Task: estimate the r2SCAN+SOC result for orthorhombic PdSnS (Pca21, #29) (remark: The undoped crystal's own electrons and holes change the coefficient by 10 μV/K or more up to 10¹⁹ per cm³ at 300 K, up to 10²⁰ at 600 K and up to 10²⁰ at 900 K, and the second set's often at heavier doping and lower temperature too. Those values, of which some even have their sign reversed, hang on the gap, and on giving electrons and holes the same relaxation time. r2SCAN usually makes a gap too narrow. HSE06 gives these bands a gap of 0.33 eV).
Answer: undoped electrical conductivity over relaxation time along the c axis at room temperature 0.14 ×10¹⁸ per Ω m s, undoped electrical conductivity over relaxation time along the c axis at 600 K 2.1 ×10¹⁸ per Ω m s and undoped electrical conductivity over relaxation time along the c axis at 900 K 6.7 ×10¹⁸ per Ω m s

Q: What does r2SCAN+SOC give for defect chalcopyrite cadmium indium telluride?
A: The undoped electrical conductivity over relaxation time at 600 K is 5.9e-05 ×10¹⁸ per Ω m s and the undoped electrical conductivity over relaxation time at 900 K is 0.0041 ×10¹⁸ per Ω m s.

Task: estimate the r2SCAN+SOC result for Ba2LaAg5Se6 (C2/m).
Answer: largest principal value of the undoped σ/τ tensor at 900 K 0.00094 ×10¹⁸ per Ω m s, undoped electrical conductivity over relaxation time along the second principal axis at 900 K 0.00042 ×10¹⁸ per Ω m s and undoped electrical conductivity over relaxation time along the third principal axis at 900 K 0.00011 ×10¹⁸ per Ω m s

Task: estimate the r2SCAN+SOC result for tetragonal thallium gallium diselenide (I4/mcm, #140) (remark: The undoped crystal's own electrons and holes change the coefficient by 10 μV/K or more up to 10¹⁸ per cm³ at 600 K and up to 10¹⁹ at 900 K, and the second set's often at heavier doping and lower temperature too. Those values hang on the gap, and on giving electrons and holes the same relaxation time. r2SCAN usually makes a gap too narrow. HSE06 gives these bands a gap of 0.73 eV).
Answer: undoped electrical conductivity over relaxation time along the a axis at room temperature 3.6e-05 ×10¹⁸ per Ω m s, undoped electrical conductivity over relaxation time along the a axis at 600 K 0.020 ×10¹⁸ per Ω m s, undoped electrical conductivity over relaxation time along the a axis at 900 K 0.21 ×10¹⁸ per Ω m s, undoped electrical conductivity over relaxation time along the c axis at room temperature 3.1e-05 ×10¹⁸ per Ω m s, undoped electrical conductivity over relaxation time along the c axis at 600 K 0.020 ×10¹⁸ per Ω m s and undoped electrical conductivity over relaxation time along the c axis at 900 K 0.24 ×10¹⁸ per Ω m s

Q: What does r2SCAN+SOC give for B1 silver(I) bromide (remark: The undoped crystal's own electrons and holes change the coefficient by 10 μV/K or more up to 10¹⁸ per cm³ at 900 K, and the second set's often at heavier doping and lower temperature too. Those values hang on the gap, and on giving electrons and holes the same relaxation time. r2SCAN usually makes a gap too narrow. HSE06 gives these bands a gap of 1.92 eV)?
A: The undoped electrical conductivity over relaxation time at 900 K is 0.0067 ×10¹⁸ per Ω m s.

Task: estimate the r2SCAN+SOC result for Ba2Zn2P2O (C2/m) (remark: The undoped crystal's own electrons and holes change the coefficient by 10 μV/K or more up to 10¹⁸ per cm³ at 900 K, and the second set's often at heavier doping and lower temperature too. Those values hang on the gap, and on giving electrons and holes the same relaxation time. r2SCAN usually makes a gap too narrow. HSE06 gives these bands a gap of 1.61 eV).
Answer: largest principal value of the undoped σ/τ tensor at 600 K 0.00012 ×10¹⁸ per Ω m s, largest principal value of the undoped σ/τ tensor at 900 K 0.012 ×10¹⁸ per Ω m s, undoped electrical conductivity over relaxation time along the second principal axis at 600 K 3.5e-05 ×10¹⁸ per Ω m s, undoped electrical conductivity over relaxation time along the second principal axis at 900 K 0.0031 ×10¹⁸ per Ω m s, undoped electrical conductivity over relaxation time along the third principal axis at 600 K 2.5e-05 ×10¹⁸ per Ω m s and undoped electrical conductivity over relaxation time along the third principal axis at 900 K 0.0021 ×10¹⁸ per Ω m s

Q: What does HSE06+SOC give for hexagonal BaSrAs2 (P-62m, #189)?
A: The undoped electrical conductivity over relaxation time at 600 K is 0.0017 ×10¹⁸ per Ω m s and the undoped electrical conductivity over relaxation time at 900 K is 0.052 ×10¹⁸ per Ω m s.

Task: estimate the HSE06+SOC result for hexagonal YRh3Si2 (P6/mmm, #191).
Answer: undoped electrical conductivity over relaxation time at room temperature 610 ×10¹⁸ per Ω m s, undoped electrical conductivity over relaxation time at 600 K 630 ×10¹⁸ per Ω m s and undoped electrical conductivity over relaxation time at 900 K 640 ×10¹⁸ per Ω m s

Task: estimate the r2SCAN+SOC result for monoclinic Sr3Al2P4 (C2/c, #15).
Answer: largest principal value of the undoped σ/τ tensor at 900 K 0.00037 ×10¹⁸ per Ω m s, undoped electrical conductivity over relaxation time along the second principal axis at 900 K 0.00017 ×10¹⁸ per Ω m s and undoped electrical conductivity over relaxation time along the third principal axis at 900 K 0.00011 ×10¹⁸ per Ω m s

Q: What does HSE06+SOC give for ScAlCO (R-3m)?
A: The undoped electrical conductivity over relaxation time along the a axis at 600 K is 0.00023 ×10¹⁸ per Ω m s, the undoped electrical conductivity over relaxation time along the a axis at 900 K is 0.018 ×10¹⁸ per Ω m s, the undoped electrical conductivity over relaxation time along the c axis at 600 K is 1.3e-05 ×10¹⁸ per Ω m s and the undoped electrical conductivity over relaxation time along the c axis at 900 K is 0.00074 ×10¹⁸ per Ω m s.

Task: estimate the r2SCAN+SOC result for orthorhombic PtGeSe (Pca21, #29) (remark: The undoped crystal's own electrons and holes change the coefficient by 10 μV/K or more up to 10¹⁸ per cm³ at 600 K and up to 10¹⁹ at 900 K, and the second set's often at heavier doping and lower temperature too. Those values, of which some even have their sign reversed, hang on the gap, and on giving electrons and holes the same relaxation time. r2SCAN usually makes a gap too narrow. HSE06 gives these bands a gap of 0.86 eV).
Answer: undoped electrical conductivity over relaxation time at room temperature 1.7e-05 ×10¹⁸ per Ω m s, undoped electrical conductivity over relaxation time at 600 K 0.022 ×10¹⁸ per Ω m s and undoped electrical conductivity over relaxation time at 900 K 0.32 ×10¹⁸ per Ω m s

Q: What does r2SCAN+SOC give for Sb2TeS5 (Cmcm) (remark: The undoped crystal's own electrons and holes change the coefficient by 10 μV/K or more up to 10¹⁹ per cm³ at 600 K and up to 10²⁰ at 900 K, and the second set's often at heavier doping and lower temperature too. Those values, of which some even have their sign reversed, hang on the gap, and on giving electrons and holes the same relaxation time. r2SCAN usually makes a gap too narrow. HSE06 gives these bands a gap of 0.65 eV)?
A: The undoped electrical conductivity over relaxation time along the a axis at room temperature is 0.0058 ×10¹⁸ per Ω m s, the undoped electrical conductivity over relaxation time along the a axis at 600 K is 0.97 ×10¹⁸ per Ω m s, the undoped electrical conductivity over relaxation time along the a axis at 900 K is 6.7 ×10¹⁸ per Ω m s, the relaxation-time-normalized electrical conductivity of the undoped crystal parallel to the b axis at room temperature is 0.00020 ×10¹⁸ per Ω m s, the relaxation-time-normalized electrical conductivity of the undoped crystal parallel to the b axis at 600 K is 0.026 ×10¹⁸ per Ω m s and the relaxation-time-normalized electrical conductivity of the undoped crystal parallel to the b axis at 900 K is 0.16 ×10¹⁸ per Ω m s.